Computed values

MoNiCuAl (Pmmm) | DFT (LDA) (remark: doubtful: the average over energy may be far from the value at the Fermi level itself, and can even change the other way) | density of states within about 0.4 eV of the Fermi level 0.958 states/eV per atom
orthorhombic MgGeAsP (I2_12_12_1), (1,1) superlattice | DFT-r2SCAN | mean distance from P to its 4 nearest neighbours 2.448 Å
MoTe2 (molybdenum ditelluride), 2D sheet, 180°-twisted bilayer, Te-on-Mo stacking | DFT (LDA) | binding energy of the two layers 0.249 J/m²
monoclinic VSnSe4 (P2/m) | DFT (LDA) | magnetic moment 0.06 μB/atom
antiperovskite Li3OBr (Pm-3m) | TPSS | calculated band gap 4.60 eV
WSeTe, 2D sheet | rev-vdW-DF2 (remark: doubtful) | electron affinity 3.40 eV
trigonal ZnMnSe2 (P3m1) | DFT (LDA) (remark: doubtful: the gap is so narrow that the bands may be crossed or inverted) | calculated band gap 0.04 eV
trigonal MgScAu6 (P-3m1), (2,2) superlattice | MACE-MPA-0 (machine-learned potential) | formation energy -0.49 eV/atom